Crystal, Symmetry, Case, Functional, Distance between the Zn-O neighbours that the load stretches most (at 0% tensile strain) [Å], Distance between the Zn-O neighbours that the load stretches most (at 1% tensile strain) [Å], Distance between the Zn-O neighbours that the load stretches most (at 2.5% tensile strain) [Å], Distance between the Zn-O neighbours that the load stretches most (at 5% tensile strain) [Å], Distance between the Zn-O neighbours that the load stretches most (at 7.5% tensile strain) [Å], Distance between the Zn-O neighbours that the load stretches most (at 10% tensile strain) [Å]
zinc(II) oxide (ZnO), P63mc, "wurtzite, uniaxial tension along [10-11], all other stress components relaxed", r2SCAN, 1.973, 1.975, 1.978, 1.986, 1.999, 2.015